Calculated properties

Compound, Space group, Case, Functional, Remark, Result
NiSi2, Fm-3m, "free-standing 0.62 nm thick (111) film, 6 atomic layers, both faces Si-terminated and cut 0.78 Å above the next Ni layer, with 8 Cl atoms/nm² adsorbed in an ordered layer on the top face, 300 K, current along [10-1]", DFT-r2SCAN, not checked against measurements, ballistic conductance per unit width for a Fermi level shift of -0.2 eV 7.12 G₀/nm; ballistic conductance per unit width for a Fermi level shift of -0.1 eV 7.13 G₀/nm; ballistic conductance per unit width for a Fermi level shift of +0.1 eV 3.71 G₀/nm; ballistic conductance per unit width for a Fermi level shift of +0.2 eV 3.34 G₀/nm
amorphous InGaZnO₄, -, "In atom (neighbours O at 2.06, 2.08, 2.19 and 2.27 Å; H at 1.85 Å; nearest metal In at 3.13 Å; 1.85 Å from the defect) at an O vacancy holding two H (charge +2; as one H on metal and a hydroxyl; the missing O was bonded to 2 In and 1 Zn; nearest metals In at 2.0 Å, In at 2.3 Å, Zn at 2.7 Å, Ga at 3.4 Å and Ga at 3.6 Å)", HSE06 ΔSCF on r2SCAN geometries, "not checked against measurements; a learned potential made the glass; the structure isn't a minimum in HSE06; without the cell's charged background, about 0.2 eV higher per unit of positive charge", ΔBE(In 3d) relative to the In mean in the defect-free film 0.55 eV